First-principles data

In5Al2PAs6 (space group #44)
functional: HSEsol
calculated minimum direct band gap: 1.012 eV

BaIrAgIn2 (space group #107)
functional: DFT (PBEsol)
density of states within about 0.2 eV of the Fermi energy: 0.579 states/eV per atom

SrPbZr2O6 (space group #25), lattice fixed to that of CaPbZr2O6
functional: HSE06@PBE
calculated bandgap: 4.76 eV

CuAu-ordered GaAlN2
functional: DFT (r2SCAN)
ρ_calc: 4.754 g/cm³
average nearest-neighbor distance: 1.906 angstrom
unit-cell parameter a: 3.138 angstrom
c lattice constant: 4.423 angstrom
d_min(Ga–any atom): 1.948 angstrom